## BeCa3N2O in P4/mmm
PBEsol results
frequency of the lowest Γ-point optical mode (negative values denote imaginary frequencies): 126.0 cm^-1

## WCu2Al in P4/mmm
AM05 results
frequency of the lowest Γ-point optical mode (negative values denote imaginary frequencies): 133.8 cm^-1

## Nb2V2CN in P3m1
MACE-MPA-0 (machine-learned potential) results
frequency of the lowest Γ-point optical mode (negative values denote imaginary frequencies): 68.96 cm^-1

## Ga2NiP3 in Cm
PET-OMat-S (machine-learned potential) results
frequency of the lowest Γ-point optical mode (negative values denote imaginary frequencies): 68.17 cm^-1

## Ga2Cu2Y in P4/nmm
SevenNet-0 (machine-learned potential) results
frequency of the lowest Γ-point optical mode (negative values denote imaginary frequencies): 51.92 cm^-1

## Pt4Co4Al in I4/mmm
SevenNet-0 (machine-learned potential) results
frequency of the lowest Γ-point optical mode (negative values denote imaginary frequencies): 59.87 cm^-1

## Pt2Ag3 in R-3m
SevenNet-l3i5 (machine-learned potential) results
frequency of the lowest Γ-point optical mode (negative values denote imaginary frequencies): 32.22 cm^-1

## TlSeS in P21/c
PET-MAD-S 1.6 (machine-learned potential) results
frequency of the lowest Γ-point optical mode (negative values denote imaginary frequencies): 29.44 cm^-1

## C4H12Br4CuN2 in C2/c
HSE06+D3 results
frequency of the lowest Γ-point optical mode (negative values denote imaginary frequencies): 16.23 cm^-1

## PtRhScMg in F-43m
PET-MAD-S 1.6 (machine-learned potential) results
frequency of the lowest Γ-point optical mode (negative values denote imaginary frequencies): 131.4 cm^-1

## LuLiH4 in I41/a
PET-MAD-S 1.6 (machine-learned potential) results
frequency of the lowest Γ-point optical mode (negative values denote imaginary frequencies): 117.9 cm^-1

## Mg7P3 in P63mc
PET-OMat-S (machine-learned potential) results
frequency of the lowest Γ-point optical mode (negative values denote imaginary frequencies): 71.06 cm^-1

## C14H4S12 in P-1, at 4 gigapascals
CHGNet 0.3.0+D3(BJ) (machine-learned potential) results
frequency of the lowest Γ-point optical mode (negative values denote imaginary frequencies): 41.48 cm^-1

## Ir7Ge3Si in P-6m2
MACE-MPA-0 (machine-learned potential) results
frequency of the lowest Γ-point optical mode (negative values denote imaginary frequencies): -57.14 cm^-1

## NiMo2Ti in R-3m
PET-OMat-S (machine-learned potential) results
frequency of the lowest Γ-point optical mode (negative values denote imaginary frequencies): -104.7 cm^-1

## C2H16Ga9N in P21
r2SCAN+D3(BJ) results
frequency of the lowest Γ-point optical mode (negative values denote imaginary frequencies): 20.84 cm^-1
average high-frequency dielectric constant: 4.243
n_avg (long-wavelength limit, mean over directions): 2.060